Computed values

- LiRhP in F-43m: GGA-PBE volume per atom 14.0 A^3/atom